{"formula": "Ba4(Se2)(HF2)2F4", "sg": "I4/mmm, No. 139", "xc": "r²SCAN+rVV10", "net moment [μB/atom]": 0.00}
{"formula": "LiAg2SI", "sg": "Fmm2, No. 42", "xc": "r²SCAN+rVV10", "net moment [μB/atom]": 0.00}
{"formula": "SrLaNbVO6", "sg": "Pc", "xc": "r2SCAN meta-GGA", "net moment [μB/atom]": 0.00}
{"formula": "Be2ScF7", "sg": "C2/m, No. 12", "xc": "r2SCAN meta-GGA", "net moment [μB/atom]": 0.00}
{"formula": "ScNiIn2", "sg": "Cmcm, No. 63", "xc": "r2SCAN meta-GGA", "net moment [μB/atom]": 0.00}
{"formula": "Mg3B2N4", "sg": "Ccce", "xc": "r2SCAN meta-GGA", "net moment [μB/atom]": 0.00}
{"formula": "Na2PdI4", "sg": "P4/m", "xc": "r²SCAN+rVV10", "net moment [μB/atom]": 0.00}
{"formula": "KCoNiAs2", "sg": "I-4m2, No. 119", "xc": "r2SCAN meta-GGA", "net moment [μB/atom]": 0.00}
{"formula": "ThNiPt2", "sg": "Pnma, No. 62", "xc": "r2SCAN meta-GGA", "net moment [μB/atom]": 0.00}
{"formula": "ErIr2Si", "sg": "Pnma", "xc": "DFT (PBE)", "remark": "4f moments left out", "net moment [μB/atom]": 0.00}
{"formula": "YMoIBr5", "sg": "F222, No. 22", "xc": "r2SCAN meta-GGA", "remark": "the magnetic order is undecided", "net moment [μB/atom]": 0.38}
{"formula": "LuIrBeSi2", "sg": "I-4m2, No. 119", "xc": "DFT (PBE)", "net moment [μB/atom]": 0.00}